DFT results

Calculations on Ir interstitial in a-AlN (εF = Eg/2, referenced to the VBM) with DD-PBE0 on r²SCAN geometries (remark: not checked against measurements; a learned potential made the glass) yield a q of the most stable charge state of 0.00 e.
Calculations on an O atom (neighbours Ga at 1.77 Å (which has 4 O), Zn at 1.92 Å (4 O), Zn at 2.11 Å (4 O); 2.22 Å from the defect) at an O vacancy holding one H (charge +1; as H on metal; the missing O was bonded to 2 Ga and 2 Zn; nearest metals Zn at 1.8 Å, Ga at 1.9 Å, Ga at 2.4 Å, Zn at 2.4 Å and Ga at 3.5 Å) in amorphous multicomponent oxide with In, Ga and Zn cations in a mole ratio of 1:3:6 with HSE06 ΔSCF on r²SCAN geometries (remark: not checked against measurements; a learned potential made the glass; without the cell's charged background, about 0.2 eV higher per unit of positive charge) yield an oxygen 1s core-level binding energy minus its mean value in the film without defects of 0.11 eV.
Calculations on the polar Pca2₁ phase of Hf₀.₅Zr₀.₅O₂ with 6.25 cat.% Ca and compensating vacancies on 3.12% of O sites ((001) epitaxial film, biaxial strain of -2%, alloy modelled by one Hf₁₅Zr₁₅Ca₂O₆₂ SQS, spatially uniform switching where the spacer layers turn polar and the polar layers turn into spacers) with HSE06 on r²SCAN+rVV10 geometries (remark: not checked against measurements) yield a polarisation switching barrier of 61.3 meV per formula unit.
With RPBE on r²SCAN geometries, we obtain for Be substituting for Si in TiSi in No. 62 (remark: not checked against measurements) a heat of solution of beryllium (references: bulk Be and bulk Si) of 0.69 eV.
Calculations on octafluorocyclobutane adsorbed on bare GaAs(110) (molecular adsorption, coverage 0.74 nm⁻²) with rev-vdW-DF2//r²SCAN+rVV10 (remark: the same calculation in r2SCAN+rVV10 missed its lab check) yield an Ead (negative values indicate attraction to the surface) of -0.28 eV.
Calculations on a Ga atom (bonded to 4 O at 1.82 to 1.92 Å) in amorphous Ga-Zn oxide (Ga:Zn = 2:1) (defect-free, quenched sample 5) with HSE06 on r²SCAN geometries (remark: such values missed their lab check; a learned potential made the glass; the sign means little, as η is near 1) yield a gallium-71 quadrupolar coupling C_Q of -21.6 MHz.
With HSE, we obtain for a defect pair of an O-site vacancy and P substituting for Si in zircon (ZrSiO₄) (most favourable atomic arrangement for each defect charge) (remark: the spin is unsure; the supercell may bias an open shell's anisotropy; not checked against measurements) a (0/-1) charge transition level above the VBM at -1.5% hydrostatic volume change of 5.593 eV, a (0/-1) charge transition level above the VBM at +1.5% hydrostatic volume change of 5.606 eV, an ε(0/-1) − E_VBM at -2% biaxial (001) strain of 5.515 eV, an ε(0/-1) − E_VBM at +2% biaxial (001) strain of 5.656 eV, a thermodynamic transition level (0/-1) relative to the valence band maximum, uniaxial stress along [100] giving -1% strain, energetically preferred orientation of 5.579 eV and a thermodynamic transition level (0/-1) relative to the valence band maximum, uniaxial stress along [100] giving +1% strain, energetically preferred orientation of 5.612 eV.
Calculations on the band of the C-C stretch of CH bonded to two C and Ru (mixed with the bend of CH bonded to two C and Ru; the higher in wavenumber of 2 such; 4 modes per cell) at the reacting site after the step RuCp2 → C10H9Ru* + H* (RuCp2 dissociates at a C-H bond of a ring) on Ir(111) with a (2×2) O adlayer at quarter-monolayer coverage in fcc hollows (lateral cell size 1.0 nm²) with r²SCAN+rVV10 (remark: such values missed their lab check in r2SCAN+rVV10; the product may have lower forms) yield an intensity-weighted ⟨ν̃_harm⟩ of 1372 cm-1 and a harmonic vibrational frequency upon H-to-D isotopic substitution of 1345 cm-1.
With r²SCAN, we obtain for an O atom (bonded to 1 In and 3 Zn at 1.92 to 2.22 Å) in a-InZnO (In:Zn = 1:2) (no defects, quench #5) (remark: such values missed their lab check; a learned potential made the glass) a nuclear quadrupole coupling constant C_Q of ¹⁷O of 0.93 MHz and a η (EFG) of 0.48.
Calculations on the etch step (*Ge)SiH3 + HF(g) → *GeH + SiH3F(g) (HF breaking the last Si-Ge back bond) on Ge(111) surface with each topmost Ge atom bonded to one H atom (periodic slab with a lateral area of 1.25 nm²) with transition-state theory on rev-vdW-DF2//r²SCAN+rVV10 (remark: r2SCAN+rVV10 missed its lab check on barriers) yield a log10 reaction rate (s⁻¹ per free site, from gas, 1 Torr, 25 °C) of -17.1, a log10 reaction rate (s⁻¹ per free site, from gas, 1 Torr, 250 °C) of -8.7, a log10 reaction rate (s⁻¹ per free site, from gas, 1 Torr, 600 °C) of -4.1 and a log10 of the rate constant in s⁻¹ for reaction from the adsorbed state at 25 °C of -9.6.
Calculations on CH₃OH(ads) → CH₂OH(ads) + H(ads) on Ru(0001) with 1.3 nm⁻² of preadsorbed 1,5-cyclooctadiene (1.59 nm² cell, cod: 1,5-cyclooctadiene) with harmonic transition-state theory on r²SCAN+rVV10//rev-vdW-DF2 (remark: the same calculation in rev-vdW-DF2 missed its lab check on clean surfaces' barriers; any barrier to entering the layer is left out) yield a log₁₀ of the reaction probability per gas-surface collision at 300 °C, without blocking by the layer of -3.5.
With rev-vdW-DF2, we obtain for a bilayer of boron phosphide on WSSe (Se-W-S from the bottom) in AbA Cb stacking (sites lettered from the bottom, anions in capitals, strained to a common lattice) (remark: not checked against measurements) a ΔV (top vacuum − bottom vacuum) of -482.5 mV, an interlayer shear mode (SM) frequency for rigid layers of 29.2 cm-1 and a rigid-layer breathing mode frequency of 56.8 cm-1.
Calculations on a defect pair of a Si antisite on the Hf site and a Si antisite on the Hf site in HfSiO₄ in No. 141 (charge -1, spin 1/2, about C1 symmetry, nucleus: Hf with 8 O at 2.06 to 2.31 Å, 3.19 Å from the atom with the most spin) with HSE (remark: this charge is never the stable one) yield a spin density integrated over the atom's Voronoi cell of 0.000 electrons and a d-orbital spin population in the atom's PAW sphere of -0.001 electrons.
With r²SCAN+rVV10, we obtain for the etch step *WF5 + *F → WF6(g) (the W is an adatom, and takes F from the terrace) on W(110) at a terrace loading of 0.9 F/nm² (lateral cell area of 1.13 nm²) (remark: not checked against measurements; a higher saddle may lie on the way; the initial surface has a lower form; the path was followed in a higher electronic state; the saddle may be that of another motion) an overall barrier including desorption (largest rise from any state to a later one) of 3.69 eV.
Calculations on an In atom (bonded to 6 O; 3.89 Å from the defect) at an O vacancy holding one H (charge -1; as H on metal; the missing O was bonded to 2 In and 2 Zn; nearest metals Zn at 1.8 Å, In at 1.8 Å, Zn at 2.3 Å, In at 2.3 Å and Zn at 3.3 Å) in a-InZnO (In:Zn = 2:1) with LAK on r²SCAN geometries (remark: such values missed their lab check, which had only other elements; a learned potential made the glass; the structure isn't a minimum in HSE06; it may ionize in a larger cell; metals trap two of the electrons, and in HSE06 such forms are almost never as stable as charge +1) yield a C_Q (e²qQ/h) of ¹¹⁵In of -157 MHz.
With HSE06 on r²SCAN geometries, we obtain for an O atom (bonded to 2 In and 1 Ga at 1.79 to 2.17 Å) in a-InGaO (In:Ga = 2:1) (no defects, quench #5) (remark: such values missed their lab check; a learned potential made the glass) a nuclear quadrupole coupling constant C_Q of ¹⁷O of 5.23 MHz.
With HSE, we obtain for In interstitial near the amorphous HfO₂/amorphous InGaZn₄O₇ interface (2.7 Å into the amorphous HfO2 from interface 1, bonded to 5 O at charge +3, bonded to 2 Hf + 3 O at charge +1, Fermi level at the VBM of amorphous InGaZn4O7, against tetragonal In) (remark: one site in one model; a hybrid's energy for a metal is a doubtful reference; not checked against measurements) a ΔEf, charge state +1 of -1.16 eV.
Calculations on Mg on In's site next to Si on In's site in zinc-blende InP in F-43m (charge 0, Cs symmetry, local vibrational mode: the 2nd highest of 12 found about its light atoms) with r²SCAN (remark: further local modes may be missing) yield a harmonic vibrational frequency shift on substituting ³⁰Si for the defect's ²⁸Si of -7.9 cm-1.
Calculations on a C atom (in a molecule with no bond to the surface; bonded to H, 2 C and Ir; one of 8 alike) of intact adsorbed (1,3-cyclohexadiene)(methylcyclopentadienyl)iridium on (101) face of alpha-cristobalite SiO₂ carrying 4.9 hydroxyls per square nanometre as single silanols (0.61 nm⁻² coverage) with PBEsol ΔSCF on r²SCAN+rVV10 geometries (remark: its lab check passed, but had no case like this) yield a C 1s binding energy (referenced to the vacuum level of the adsorbate-free surface, calibrated to one measured line) of 290.01 eV.
Calculations on a B antisite on the N site in BN in No. 216 (spin state with total moment 1 μB for defect charge -1 and 0 μB for defect charge -2) with HISS (remark: this method missed its lab check) yield a (-1/-2) thermodynamic transition level above the valence band edge of 4.34 eV and a (-1/-2) thermodynamic transition level below the conduction band edge of 2.31 eV.
With DD-PBE0 on HSE06 geometries, we obtain for C on O's site next to C on O's site in HfZrO4 in Pc (polar orthorhombic phase, Hf and Zr in alternate (001) planes, charge +1, spin 1/2, on the O site with 2 Hf and 2 Zr at a mean 2.19 Å and the O site with 2 Hf and 2 Zr at a mean 2.19 Å, about C1 symmetry, nucleus: Zr with 6 O at 1.97 to 2.43 Å and 2 C at 2.28 to 2.32 Å, 2.28 Å from the atom with the most spin) (remark: this charge is never the stable one) a spin density integrated over the atom's Voronoi cell of 0.121 electrons.
Calculations on the reaction N2H4 → NH2* + NH2* (dissociative adsorption) on Au(111) clean surface (1.16 nm² slab cell) with transition-state theory on r²SCAN+rVV10 (remark: this method missed its lab check on barriers) yield a log10 of the rate constant in s⁻¹ from the adsorbed state at 400 °C of 2.9.
With GGA-PBEsol, we obtain for a single Mn adatom on Al(110) (remark: the same calculation in r2SCAN+rVV10 missed its lab check on barriers; the adatom is metastable, as it's lower once it enters or rearranges the surface) a hopping barrier along the easiest diffusion direction of 0.550 eV, an adatom migration barrier for hopping in the second most favourable direction of 1.505 eV and an adatom–surface atom exchange barrier, Eex of 0.329 eV.
Calculations on polar orthorhombic Hf₀.₅Zr₀.₅O₂ with Ce substituting for 12.5% of the cations ((001) film, -2% biaxial strain, one Hf₁₄Zr₁₄Ce₄O₆₄ SQS) with r²SCAN+rVV10 yield an average polar distortion amplitude per anion, measured from the fluorite positions of 0.276 angstrom.